DFT results

r2SCAN+rVV10 gives TaF$_5$ adsorbed on a bare TiN(100) slab (adsorbed as the whole molecule, 0.86 per square nanometre) a shortest bond from adsorbate F to surface Ti of 2.17 angstrom, a shortest bond from adsorbate Ta to surface N of 2.03 angstrom and a maximum adsorption-induced Ta–F bond length change of 0.131 angstrom.
scalar-relativistic r2SCAN predicts that the As + Zr system (two neutral atoms in free space) (positive sign corresponds to δ+ on Zr, lowest electronic state obtained) has a dipole at 2.2 Å internuclear separation of 5.10 D.